hexagonal gallium(II) sulfide, P63/mmc starting geometry
functional: LDA
remark: doubtful: it includes the strain energy of another functional's geometry
energy relative to the P-6m2 phase: 0.08 meV per atom

cubic TiCo (space group Pm-3m)
functional: PET-OMat-S (machine-learned potential)
remark: not the ground state
energy relative to the P-6m2 phase: -345.7 meV per atom

orthorhombic boron nitride (space group Fmm2)
functional: LDA (VWN)
remark: doubtful: it includes the strain energy of another functional's geometry
energy relative to the P-6m2 phase: 2.12 meV per atom

InS (space group P63/mmc)
functional: r2SCAN+D3(BJ)
energy relative to the P-6m2 phase: -0.28 meV per atom

hexagonal gallium(II) selenide (space group P63/mmc), wurtzite starting geometry
functional: LDA
remark: doubtful: it includes the strain energy of another functional's geometry
energy relative to the P-6m2 phase: 240.4 meV per atom